DFT results

DFT (PBE) predicts that a sulfur-for-nitrogen substitution in Ga4 N3 P1 (#215) (substitution level 1/12) (remark: doubtful: it includes the strain energy of another functional's geometry) has a substitution energy of -0.59 eV.

rev-vdW-DF2 gives Nb substituting for Sn in TiSnS2Se2 (P2/m) (1 in 4) a substitution energy of -2.29 eV.

DFT (r2SCAN) predicts that S substituting for As (4-fold site) in In2Ga4N3As3 (Cm) (16.7% S) has a lattice constant a of 12.81 Å, a lattice constant b of 3.688 Å, a lattice constant c of 9.688 Å, a mean distance from the doped site to its 4 nearest neighbours of 2.531 Å and a change in volume per atom of 0.053 %.

revPBE+D3(BJ) gives a neutral missing magnesium atom in Cd2 Mg1 O3 (#164) (24 atoms per supercell) a net spin moment of the cell of 2 μB and a largest spin moment on one atom of 0.252 μB.